Computed values

Formula	System	Theory	Remark	Atomic s spin population ρ_s in the PAW sphere [electrons]	n_p↑ − n_p↓ within the atomic PAW sphere [electrons]
amorphous InGaZnO4	O atom (neighbours Zn at 1.92 Å (which has 4 O), Zn at 2.05 Å (5 O), In at 2.10 Å (4 O), In at 2.36 Å (6 O); 2.94 Å from the defect) at an O vacancy (charge +1; the missing O was bonded to 2 In, 1 Ga and 1 Zn; nearest metals Zn at 2.2 Å, In at 2.2 Å, In at 2.4 Å, Ga at 2.8 Å and Zn at 3.2 Å)	LAK on r2SCAN geometries	a learned potential made the glass; it may ionize in a larger cell; this form is never the stable one in HSE06	0.007	0.063